Computed values

r²SCAN+rVV10 run on NdCuSb2 (P4/nmm, #129) finished: formation energy = -0.8 eV/atom
the Bethe-Salpeter equation (on r²SCAN's bands) run on SrCa(SO4)2 (Amm2), gap: HSE06 finished: binding energy of the lowest singlet exciton by the Bethe-Salpeter equation = 1.388 eV, height of the first bright exciton above the lowest singlet = 100 meV, total oscillator strength of the first bright exciton = 0.33 per nm³, best-polarised oscillator strength of the first bright exciton = 1.0 per nm³, height of the lowest singlet exciton above the lowest triplet = 401.3 meV